pristine (0001) facet of β-phase Si₃N₄, surface N atom (bonded to 2 Si, and to Zr of the adsorbate; 0.3 Å below the adsorbate-free surface's top heavy atom; one of 3 alike) beside intact adsorbed ZrCl4, areal coverage of 0.67 per square nanometer by HSE06 ΔSCF on r²SCAN+rVV10 geometries (remark: its lab check passed, but had no case like this; the surface is metastable, as it has a lower form) => N 1s XPS peak position on a binding-energy scale zeroed at the adsorbate-free surface's vacuum level and calibrated with one measured line 402.33 eV, ΔE_B(N 1s) relative to the substrate line -0.33 eV
α-cristobalite SiO₂(101) slab with single (Q3) silanols at a coverage of 4.9 nm⁻², N atom (in C12H31AlN3; bonded to 2 C and Al; accepting an H bond from O) of reacted Al(NEt2)3 (turned into C12H31AlN3 (with H from the slab, on O)), areal coverage of 0.61 per square nanometer by r²SCAN ΔSCF on r²SCAN+rVV10 geometries (remark: its lab check passed, but had no case like this; other products may be lower) => N 1s XPS peak position on a binding-energy scale zeroed at the adsorbate-free surface's vacuum level and calibrated with one measured line 403.48 eV